Simulation summary

Calculations on Bi2CoMnO6 (space group C2/c) with r²SCAN+U and PBEsol+U yield a static dielectric constant of 46.6.
With r²SCAN and HSE06, we obtain for LiSm2IrO6 (space group P21/c) a static dielectric constant of 18.7.
With r²SCAN and PBEsol+U, we obtain for Sr3Cu2Fe2O5S2 (space group I4/mmm) a static dielectric constant of 22.6.
With r2SCAN meta-GGA, we obtain for La3YO6 (space group R-3) a static dielectric constant of 16.0.
With r²SCAN+U and HSE06, we obtain for MnNbMoO6 (space group P4_2nm) a static dielectric constant of 122.0.
Calculations on Ba3Ga2N4 (space group Pnna) with r2SCAN meta-GGA yield a static dielectric constant of 27.9.
With r²SCAN+U and HSE06, we obtain for V6O11 (space group P-1) a static dielectric constant of 25.5.
Calculations on FeSc(AsO4)2 (space group I-4m2) with r²SCAN+U and HSE06 yield a static dielectric constant of 19.2.